When the (0001) face of hexagonal NbSi2 (6.6 Å film) is calculated with PBEsol, the surface energy per unit area is 2.51 J m⁻². We ran PBE on the (100) surface of VNbO4 in Imm2 (4.0 Å film) and found that its surface energy per unit area is 0.37 J m⁻². We ran vdW-DF2 on the (100) face of α-WP2 (7.4 Å film) (remark: doubtful: it includes the strain energy of another functional's geometry) and found that its surface energy per unit area is 1.18 J m⁻². We ran PET-OMat-S (machine-learned potential) on the (010) surface of Si2N2O in Cmc21 (8.3 Å film) and found that its surface energy per unit area is 2.06 J m⁻². We ran PET-OMAD-S (machine-learned potential) on the (110) face of beta-Sn (6.3 Å film) and found that its surface energy per unit area is 0.64 J m⁻². In experiments on Sn (I41/amd), the mean surface energy is 0.68 J/m² (solid at melting point). We ran PW91 on the (010) face of Au-Cu-Sn compound AuCuSn2 in Imm2 (5.3 Å film) (remark: doubtful: it includes the strain energy of another functional's geometry) and found that its surface energy per unit area is 1.01 J m⁻². When the (001) face of rock-salt ScSb in Fm-3m (14.7 Å film) is calculated with PBEsol (remark: doubtful: it includes the strain energy of another functional's geometry), the surface energy per unit area is 0.67 J m⁻². We ran r2SCAN on the (001) face of TaSTe in I-4m2 (15.7 Å film) (remark: doubtful: it includes the strain energy of another functional's geometry) and found that its surface energy per unit area is 0.26 J m⁻². When the (010) face of cadmium zinc selenide (CdZnSe2) in Cm (4.1 Å film) is calculated with SevenNet-0 (machine-learned potential), the surface energy per unit area is 0.20 J m⁻². We ran SevenNet-0 (machine-learned potential) on the (001) face of stolzite (WPbO4) (14.9 Å film) and found that its surface energy per unit area is 0.23 J m⁻². We ran PBEsol on the (11-20) surface of CdGeN2 in P3m1 (9.8 Å film) and found that its surface energy per unit area is 0.63 J m⁻². We ran r2SCAN on the (0001) face of corundum-type Rh2O3 (6.9 Å film) (remark: doubtful: it includes the strain energy of another functional's geometry) and found that its surface energy per unit area is 1.60 J m⁻². We ran PET-OMAD-S (machine-learned potential) on the (010) face of NbTaAsP in Imm2 (5.2 Å film) and found that its surface energy per unit area is 2.66 J m⁻². When the (001) surface of TiCu2 in Cmcm (6.5 Å film) is calculated with PBEsol, the surface energy per unit area is 1.86 J m⁻². We ran SevenNet-0 (machine-learned potential) on the (001) face of copper gallium aluminum oxide (Cu2GaAlO4) in Pnnm (4.4 Å film) and found that its surface energy per unit area is 1.08 J m⁻². When the (100) face of Co-Fe compound CoFe in Cmmm (5.6 Å film) is calculated with PBE (remark: doubtful: it includes the strain energy of another functional's geometry), the surface energy per unit area is 2.78 J m⁻². When the (100) face of ruthenium nickel germanide (RuNiGe2) in P2_1 (9.5 Å film) is calculated with LDA (remark: doubtful: it includes the strain energy of another functional's geometry), the surface energy per unit area is 1.94 J m⁻². We ran PBEsol on the (11-20) face of scandium nickel tin telluride (Sc2Ni2SnTe) in R3m (4.3 Å film) and found that its surface energy per unit area is 1.39 J m⁻². We ran PBEsol on the (11-20) face of Sn2GeSTe2 in P3m1 (8.4 Å film) and found that its surface energy per unit area is 0.29 J m⁻². When the (110) face of Mn-Co-Au compound Mn2CoAu in P4/mmm (8.4 Å film) is calculated with PBE (remark: not the ground state; doubtful: it includes the strain energy of another functional's geometry), the surface energy per unit area is 1.54 J m⁻². When the (10-10) face of titanium silicide (TiSi) in P6_3/mmc (11.8 Å film) is calculated with WC (remark: doubtful: it includes the strain energy of another functional's geometry), the surface energy per unit area is 1.48 J m⁻². We ran PBE on the (010) face of hafnium titanium silicide (HfTiSi2) in Pmc2_1 (15.4 Å film) and found that its surface energy per unit area is 2.36 J m⁻². We ran WC on the (001) face of rutile (TiO2) (7.4 Å film) (remark: doubtful: it includes the strain energy of another functional's geometry) and found that its surface energy per unit area is 1.80 J m⁻². Measurements on TiO2 (rutile, P42/mnm) find a mean surface energy of 2.2 J/m² (surface enthalpy). We ran PBEsol on the (010) face of Al3NPAs in Imm2 (3.7 Å film) and found that its surface energy per unit area is 0.75 J m⁻². We ran r2SCAN on the (001) face of C49-TiSi2 (3.5 Å film) (remark: doubtful: it includes the strain energy of another functional's geometry) and found that its surface energy per unit area is 1.78 J m⁻². When the (001) face of rock-salt ScN (13.4 Å film) is calculated with PBE (remark: doubtful: it includes the strain energy of another functional's geometry), the surface energy per unit area is 1.14 J m⁻². When the (110) face of Ti-Zn-Sn compound Ti2ZnSn in Pmmm (11.8 Å film) is calculated with PBEsol, the surface energy per unit area is 1.40 J m⁻². When the (100) face of indium gallium telluride (In4GaTe5) in C2/m (6.2 Å film) is calculated with MACE-MPA-0 (machine-learned potential), the surface energy per unit area is 0.25 J m⁻². When the (110) face of Mo-Cr compound Mo2Cr in I4/mmm (10.9 Å film) is calculated with r2SCAN (remark: doubtful: it includes the strain energy of another functional's geometry), the surface energy per unit area is 2.99 J m⁻². We ran PBEsol on the (100) face of tantalum vanadium nitride (TaVN2) in Imm2 (4.3 Å film) (remark: doubtful: it includes the strain energy of another functional's geometry) and found that its surface energy per unit area is 3.58 J m⁻². When the (11-20) face of Sn3Se2Te in P-3m1 (4.4 Å film) is calculated with PBE, the surface energy per unit area is 0.14 J m⁻². We ran revPBE on the (100) face of Ga3PAs2 in Imm2 (6.0 Å film) (remark: doubtful: it includes the strain energy of another functional's geometry) and found that its surface energy per unit area is 0.59 J m⁻².